Crystal  Symmetry  Case  Functional  Remark  Result
reaction Zr(CH2)(CH3)Cp2* → Zr(CH3)Cp2* + CH2* on Al-terminated D023-ZrAl3(110)  -  -  r²SCAN+rVV10//rev-vdW-DF2  this method puts whole depositions too far uphill  reaction energy (each species adsorbed separately) -0.14 eV
zincblende zinc selenide  F-43m  Zn-site Co (CoZn), in its lowest form at each charge  DD-r²SCAN  not checked against measurements  isotropic principal value of the elastic dipole (positive if it expands the crystal) (charge 0) -0.3 eV